Simulation summary

Calculations on a C atom (bonded to H, 2 C and Mg, and to Ta of the surface; C-C 1.57 to 1.63 Å, C-Mg 2.20 Å, C-surface Ta 2.38 Å; one of 2 alike) of intact adsorbed MgCp2 on TaN(100) (cubic, clean, distorted) (surface coverage 0.65 nm⁻²) with RPBE ΔSCF on r2SCAN+rVV10 geometries (remark: its lab check passed, but had no case like this; the thin slab distorts; the surface is metastable, as it has a lower form; partly dissociated, with a bond stretched by over 18%; the slab is probably too thin, so it may be 0.4 eV off) yield a C 1s binding energy (referenced to the Fermi level, calibrated to one measured line) of 284.21 eV.
With PBEsol ΔSCF on r2SCAN+rVV10 geometries, we obtain for a C atom (in C5O5W; bonded to O and W; C-O 1.14 Å, C-W 2.07 Å; one of 4 alike) of the adsorbed product of the step W(CO)6 → W(CO)5* + CO on hydroxylated monoclinic HfO2(-111) surface (2.3 terminal OH/nm², 2.3 bridging OH/nm²) (surface coverage 0.76 nm⁻²) (remark: its lab check passed, but had no case like this; the product may have lower forms) a BE(C 1s) relative to E_vac of the surface prior to adsorption (single-line experimental calibration) of 292.04 eV.
With HSE06 ΔSCF on r2SCAN+rVV10 geometries, we obtain for a C atom (in C11H20O2; bonded to 4 C; one of 2 alike) of reacted 2,2,6,6-tetramethyl-3,5-heptanedione (enol) (turned into C12H23O2 (with CH3 from the slab, on Si)) on a-SiO2 terminated by OSi(CH3)3 (2.1 nm⁻²) and OH (2.1 nm⁻²) (surface coverage 0.69 nm⁻²) (remark: its lab check passed, but had no case like this; one small patch, and a learned potential made the glass; the surface is metastable, as it has a lower form; other products may be lower) a BE(C 1s) relative to E_vac of the surface prior to adsorption (single-line experimental calibration) of 289.62 eV.
With HSE06 ΔSCF on r2SCAN+rVV10 geometries, we obtain for a C atom (bonded to 2 C and N) of intact adsorbed aniline on hydroxylated α-Al2O3(0001), with 5.1 terminal OH and 5.1 bridging OH per nm² (coverage 0.73 per nm²) (remark: at best metastable, as a reacted form is lower; a bond of the surface opens) a BE(C 1s) relative to E_vac of the surface prior to adsorption (single-line experimental calibration) of 292.35 eV.
With HSE06 ΔSCF on r2SCAN+rVV10 geometries, we obtain for a C atom (bonded to 2 H, N and C; one of 4 alike) of intact adsorbed Hf(NEtMe)4 on hydroxylated monoclinic ZrO2(-111), with 4.5 bridging OH per nm² (coverage 0.75 per nm²) (remark: its lab check passed, but had no case like this; at best metastable, as a reacted form is lower; a bond of the surface opens) a BE(C 1s) relative to E_vac of the surface prior to adsorption (single-line experimental calibration) of 289.69 eV.
Calculations on a C atom (bonded to 3 H and C; C-C 1.48 Å) of intact adsorbed acetylacetone (enol) on fluorinated anatase TiO2 (101) with 5.2 terminal F per nm² plus 5.2 bridging F per nm² (surface coverage 0.86 nm⁻²) with r2SCAN ΔSCF on r2SCAN+rVV10 geometries (remark: its lab check passed, but had no case like this; a bond of the surface opens) yield a BE(C 1s) relative to E_vac of the surface prior to adsorption (single-line experimental calibration) of 292.14 eV.
With HSE06 ΔSCF on r2SCAN+rVV10 geometries, we obtain for a C atom (in C2H2F3O2; bonded to H, 2 O and C) of reacted CF3COOH (turned into C2H2F3O2 (with H from the slab, on Si)) on Si(111) slab with every first-layer Si singly terminated by H (surface coverage 0.87 nm⁻²) (remark: other products may be lower) a BE(C 1s) relative to E_vac of the surface prior to adsorption (single-line experimental calibration) of 293.34 eV.
Calculations on a C atom (in C2H6Ga; bonded to 3 H and Ga; one of 2 alike) of the adsorbed product of the step Si-H* + GaMe3 → Si-GaMe2* + CH4 on H/Si0.5Ge0.5(100)-(2×1) with two H per dimer, one on each atom (surface coverage 0.82 nm⁻²) with HSE06 ΔSCF on r2SCAN+rVV10 geometries (remark: its lab check passed, but had no case like this; one random arrangement of the alloy; the product may have lower forms) yield a BE(C 1s) relative to E_vac of the surface prior to adsorption (single-line experimental calibration) of 288.56 eV.
Calculations on a C atom (bonded to 3 H and C) of intact adsorbed (1,5-cyclooctadiene)(ethylcyclopentadienyl)iridium on bare Ir(111) (coverage 0.63 per nm²) with r2SCAN ΔSCF on r2SCAN+rVV10 geometries (remark: its lab check passed, but had no case like this; partly dissociated, with a bond stretched by over 18%; a charge-transfer final state, so the main line may lie higher) yield a C 1s binding energy (referenced to the Fermi level, calibrated to one measured line) of 284.63 eV.
Calculations on a C atom (bonded to 3 H and Si; one of 3 alike) of intact adsorbed SiHMe3 on clean Ge(100)-p(2×2) surface with asymmetric dimers (surface coverage 0.78 nm⁻²) with HSE06 ΔSCF on r2SCAN+rVV10 geometries (remark: its lab check passed, but had no case like this) yield a BE(C 1s) relative to E_vac of the surface prior to adsorption (single-line experimental calibration) of 289.18 eV.
With RPBE ΔSCF on r2SCAN+rVV10 geometries, we obtain for a C atom (in a molecule with no bond to the surface; bonded to H, O and 2 C) of intact adsorbed AlMe2(OiPr) on Ru(0001), with a full layer of H in fcc hollows (coverage 0.99 per nm²) (remark: its lab check passed, but had no case like this; at best metastable, as a reacted form is lower) a C 1s binding energy (referenced to the Fermi level, calibrated to one measured line) of 285.27 eV.
With PBEsol ΔSCF on r2SCAN+rVV10 geometries, we obtain for a C atom (in CH2; bonded to 2 H, and to 3 W of the surface) of the adsorbed product of the step Me* → CH2* + H* (earlier: Me is adsorbed alone) on bare W(110) (coverage 0.88 per nm²) (remark: its lab check passed, but had no case like this; the product may have lower forms) a C 1s binding energy (referenced to the Fermi level, calibrated to one measured line) of 283.77 eV.
Calculations on a C atom (bonded to 3 H and Al; one of 2 alike) of intact adsorbed AlHMe2 on clean (010) face of orthorhombic NiSi (Pnma, shortest axis b) (surface coverage 0.89 nm⁻²) with r2SCAN ΔSCF on r2SCAN+rVV10 geometries (remark: its lab check passed, but had no case like this; the thin slab distorts; the surface is metastable, as it has a lower form; partly dissociated, with a bond stretched by over 18%; at best metastable, as a reacted form is lower) yield a C 1s binding energy (referenced to the Fermi level, calibrated to one measured line) of 283.19 eV.
With PBEsol ΔSCF on r2SCAN+rVV10 geometries, we obtain for a C atom (bonded to H and 2 C, and to Ta of the surface; one of 2 alike) of intact adsorbed HfCp(NMe2)3 on adsorbate-free Ta (110) facet (surface coverage 0.81 nm⁻²) (remark: its lab check passed, but had no case like this; partly dissociated, with a bond stretched by over 18%) a C 1s binding energy (referenced to the Fermi level, calibrated to one measured line) of 284.76 eV.